ωB97M-V//r²SCAN+rVV10 with a CCSD(T) cluster correction gives the etch step (*CH2)(*O)2SiF + HCl(g) → (*O)2SiClF + *CH3 (HCl breaking the Si-C back bond; CH2 in place of one of the site's O neighbours) on SiO2(101) (α-cristobalite) with a surface hydroxyl density of 4.9 nm⁻² in the form of single silanols (cell area 1.63 nm²) (remark: r2SCAN+rVV10 missed its lab check on barriers) an E_a from the adsorbed state of 2.60 eV, an energy of the transition state relative to the isolated reactants of 2.17 eV and an E_b,rev of 1.93 eV.